DFT results

| compound | space group | case | functional | remark | result |
|---|---|---|---|---|---|
| o-hafnium oxide | #29 | - | r²SCAN | - | r2SCAN Boltzmann-transport lattice thermal conductivity κl along the best-conducting direction at 300 K 12.35 W/(m K) |
| Ca3UO6 | P21/c | (011) surface | r²SCAN | - | specific surface energy 1.1 J/m² |
| BaDy2S4 | I41/amd | - | HSE06 | 4f moments left out | magnetic moment 0.0 μB per atom |
| monoclinic IrTe2Th3 | #12 | - | r²SCAN+rVV10 | - | average surface energy of the equilibrium crystal shape 1.08 J/m²; relative area of the most exposed facet family in the Wulff construction 35 %; particle flatness (Wulff model) 1.13; crystal elongation from the Wulff construction 1.01; ECS sphericity 0.92; energy of formation for a particle 5 nanometres in size -1.018 eV atom⁻¹ |